Crystal; Space group; Theory; Result
Mg6AuZn2; P-3m1; r²SCAN; "Re εr at 633 nm wavelength -29; imaginary part of the dielectric function at 633 nm 14"
Ba2CaCuSb2F14; C2/c, No. 15; r²SCAN; atomic volume 15.5 Å^3/atom